First-principles data

## chlorine-on-oxygen substitutional defect in InGaZnO₄ (amorphous, low density, 5.53 g/cm³), at an O site originally bonded to Ga at 1.85 Å, Zn at 1.93 Å, In at 2.14 Å
HISS results
remark: a learned potential made the glass; not checked against measurements; one site in one model; one of its charges may have a lower form; the ion has left its site, so it's more like an interstitial near a neutral vacancy; includes a lasting rearrangement of the glass
E_CBM - E(−/+): -0.16 eV

## interstitial hydrogen in amorphous indium tin zinc oxide (In:Sn:Zn = 1:1:1), mean over sites
DD-PBE0 results
remark: a learned potential made the glass; not checked against measurements; some of its traps are shallow in r2SCAN, and may ionise in a larger cell
E_CBM - E(−/+): -0.58 eV
depth of the ε(+1/-1) transition level below the CBM, after any downhill hop at each charge: -0.61 eV

## ferroelectric LiNbO₃ (No. 161), In on the Li site
DD-RSH-CAM results
E_CBM - E(+/2+): 1.06 eV

## V_O filled by one H in amorphous In-Sc-O, In:Sc = 5:1, mean over sites
HSE06 (relaxed in HSE06) results
remark: a learned potential made the glass; not checked against measurements; the RPA puts such levels lower in energy; some of its traps are shallow in r2SCAN, and may ionise in a larger cell; leaves out sites that trap nothing; at some sites another trap is over 1 eV lower
E_CBM - E(−/+): -0.79 eV
depth of the ε(+1/-1) transition level below the CBM, after any downhill hop at each charge: -0.92 eV

## Cl on O's site in amorphous In-Zn oxide (In:Zn = 1:5), mean over sites
DFT (r2SCAN) results
remark: a learned potential made the glass; not checked against measurements; some sites trap no further electrons; some of its traps are shallow in r2SCAN, and may ionise in a larger cell
E_CBM - E(−/+): -1.37 eV

## interstitial oxygen in amorphous indium gallium zinc oxide (In:Ga:Zn = 3:1:1), at a site where it rests at charge 0 as a peroxide ion, with O bonded to In at 2.23 Å, In at 2.26 Å, and O bonded to In at 2.08 Å, Ga at 2.14 Å
DD-PBE0 results
remark: a learned potential made the glass; not checked against measurements, and a related check on crystals missed; one site in one model; includes a lasting rearrangement of the glass
E_CBM - E(2−/0): 0.78 eV

## Cl_O defect in amorphous Ga₂O₃, mean over sites
DFT (r2SCAN) results
remark: a learned potential made the glass; not checked against measurements
E_CBM - E(−/+): -0.24 eV

## interstitial hydrogen in amorphous indium tungsten zinc oxide (In:W:Zn = 3:1:2), 155-atom sample no. 4
HISS results
remark: a learned potential made the glass; not checked against measurements
(+1/-1) transition level below the conduction band minimum (most stable site for each charge state, hydride only for charge -1): -0.23 eV
energy of the conduction band minimum relative to the (+1/-1) transition level, between each charge state's most favourable site: 0.01 eV

## V_O defect in amorphous In-Sn-Zn oxide, In/Sn/Zn = 3/1/2, mean over sites
hybrid DFT (HSE06) results
remark: a learned potential made the glass; not checked against measurements; the RPA puts such levels lower in energy; some of its traps are shallow in r2SCAN, and may ionise in a larger cell; leaves out sites that trap nothing; at some sites another trap is over 1 eV lower
E_CBM - E(0/2+): -0.51 eV
depth of the ε(+2/0) transition level below the CBM, after any downhill hop at each charge: -0.58 eV
ε(+2/0) below the CBM, with both charge states at the same site: -0.21 eV

## 3R-MoS₂ (No. 160), Y on the Mo site
DD-RSH-CAM results
remark: a charge may not be stable; this method missed its lab check
E_CBM - E(3−/2−): 0.16 eV

## amorphous gallium zinc oxide (5:1 Ga:Zn) with one O replaced by N, at an O site originally bonded to Ga at 1.84 Å, Ga at 1.88 Å, Ga at 1.90 Å
HSE06 (relaxed in HSE06) results
remark: a learned potential made the glass; not checked against measurements, and a related check on crystals missed; the RPA puts such levels lower in energy; one site in one model
E_CBM - E(−/+): 1.70 eV

## F on O's site in amorphous Ga-Zn oxide (Ga:Zn = 1:2), at an O site originally bonded to Ga at 1.89 Å, Ga at 1.95 Å, Zn at 2.09 Å, Zn at 2.15 Å
DD-PBE0 results
remark: a learned potential made the glass; not checked against measurements; one site in one model; may include the glass's own relaxation
E_CBM - E(−/+): 0.34 eV

## O-site F dopant in amorphous InGaZnO (In/Ga/Zn = 1/4/1), at an O site originally bonded to Ga at 1.87 Å, Ga at 2.10 Å, In at 2.18 Å
hybrid DFT (HSE06) results
remark: a learned potential made the glass; not checked against measurements; one site in one model; one of its charges may have a lower form
E_CBM - E(−/+): -1.02 eV

## molecular O₂ at an interstitial site in a-In-Ga-O (In:Ga atomic ratio 1:5), at a site beside a void where it rests at charge 0 as a triplet O2 molecule, with O bonded to In at 2.55 Å, and O bonded to no metal
HSE06 (relaxed in HSE06) results
remark: a learned potential made the glass; not checked against measurements, and a related check on crystals missed; one site in one model
E_CBM - E(2−/−): 0.79 eV

## amorphous indium gallium oxide (In:Ga = 1:1 in atomic ratio) with interstitial oxygen, at a site where it rests at charge 0 as a peroxide ion, with O bonded to Ga at 1.90 Å, In at 2.18 Å, In at 2.53 Å, and O bonded to In at 2.13 Å, In at 2.43 Å
hybrid DFT (HSE06) results
remark: a learned potential made the glass; not checked against measurements, and a related check on crystals missed; the RPA puts such levels lower in energy; one site in one model
E_CBM - E(2−/0): 1.13 eV

## interstitial oxygen in amorphous indium gallium zinc oxide (In:Ga:Zn = 4:2:3), at a site where it rests at charge 0 as a peroxide ion, with O bonded to In at 2.14 Å, In at 2.25 Å, In at 2.34 Å, and O bonded to In at 2.15 Å
HSE06 (relaxed in HSE06) results
remark: a learned potential made the glass; not checked against measurements, and a related check on crystals missed; one site in one model
E_CBM - E(−/0): 0.32 eV
E(−/0) - E_VBM: 1.95 eV

## N on O's site in amorphous Ga-Zn oxide (Ga:Zn = 2:1), at an O site originally bonded to Ga at 1.80 Å, Ga at 1.84 Å, Zn at 2.13 Å
DFT (r2SCAN) results
remark: a learned potential made the glass; not checked against measurements, and a related check on crystals missed; a single hole may be bound too weakly; one site in one model; includes a lasting rearrangement of the glass
E_CBM - E(0/+): 1.21 eV
E_CBM - E(−/0): 0.93 eV
E(0/+) - E_VBM: 0.44 eV
E(−/0) - E_VBM: 0.73 eV

## amorphous indium tungsten oxide (In:W = 14:1 in atomic ratio) with interstitial hydrogen, 156-atom sample no. 4
DFT (r2SCAN) results
remark: a learned potential made the glass; not checked against measurements; the RPA puts such levels lower in energy
(+1/-1) transition level below the conduction band minimum (most stable site for each charge state, hydride only for charge -1): -1.29 eV

## self-trapped holes (a peroxide at charge +2) in amorphous In-Ga-Zn oxide (In:Ga:Zn = 2:3:1), on atoms within a few Å of an O site at the top of the valence band, originally bonded to Ga at 1.90 Å, Zn at 1.96 Å, In at 2.09 Å
DD-PBE0 results
remark: a learned potential made the glass; not checked against measurements, and a related check on crystals missed; one site in one model
E_CBM - E(0/2+): 2.02 eV
E(0/2+) - E_VBM: 1.82 eV

## an O vacancy in amorphous In-Ga-Zn oxide (In:Ga:Zn = 3:2:1), mean over 3 sites with 1 In + 2 Ga around the O site
hybrid DFT (HSE06) results
remark: a learned potential made the glass; not checked against measurements; the RPA puts such levels lower in energy; some of its traps are shallow in r2SCAN, and may ionise in a larger cell; at some sites another trap is over 1 eV lower
E_CBM - E(0/2+): -0.56 eV

## amorphous indium magnesium oxide (In:Mg = 5:1 in atomic ratio) with interstitial hydrogen, 145-atom sample no. 6
HSE06 (relaxed in HSE06) results
remark: a learned potential made the glass; not checked against measurements; the RPA puts such levels lower in energy; the trap may ionise in a larger cell
energy of the conduction band minimum relative to the (+1/-1) transition level, between each charge state's most favourable site: -1.00 eV

## Si2CN4 (Aea2), interstitial B
DD-RSH-CAM results
remark: a lower state may be missing; a charge may not be stable; this method missed its lab check
E_CBM - E(0/+): 3.20 eV
E_CBM - E(−/0): 3.19 eV
E_CBM - E(2−/−): 1.67 eV

## an O vacancy in amorphous In-La oxide (In:La = 5:1), mean over sites
HISS results
remark: a learned potential made the glass; not checked against measurements; some of its traps are shallow in r2SCAN, and may ionise in a larger cell; at some sites another trap is over 1 eV lower
E_CBM - E(0/2+): -0.14 eV
depth of the ε(+2/0) transition level below the CBM, after any downhill hop at each charge: -0.26 eV
ε(+2/0) below the CBM, with both charge states at the same site: -0.02 eV

## amorphous gallium zinc oxide (Ga:Zn = 1:5 in atomic ratio) with interstitial hydrogen, 150-atom sample no. 2
DFT (r2SCAN) results
remark: a learned potential made the glass; not checked against measurements; the RPA puts such levels lower in energy
(+1/-1) transition level below the conduction band minimum (most stable site for each charge state, hydride only for charge -1): -0.75 eV
energy of the conduction band minimum relative to the (+1/-1) transition level, between each charge state's most favourable site: -0.75 eV